Computed values

Formula, Space group, Theory, Magnetization M [μB/atom]
BiZnBaSb, I4/mmm, r2SCAN+rVV10, 0.00